Computed values

* antipolar Pbca-ZrO<sub>2</sub> with 12.5% Ce on the cation sublattice and sequential dopant filling of adjacent (010) cation planes (indexed in the polar cell), stress-free, Zr28Ce4O64 cell: DFT-PBEsol (remark: not checked against measurements) total energy relative to the ferroelectric orthorhombic phase (Pca21) -3.6 meV per formula unit
* vacancy-compensated Gd-doped Hf<sub>0.5</sub>Zr<sub>0.5</sub>O<sub>2</sub> (monoclinic, P21/c) with 6.25% Gd on cation sites and 1.56% vacancies on O sites, stress-free, one quasi-random Hf15Zr15Gd2O63 cell: r2SCAN+rVV10 (remark: not checked against measurements) total energy relative to the ferroelectric orthorhombic phase (Pca21) -24.8 meV per formula unit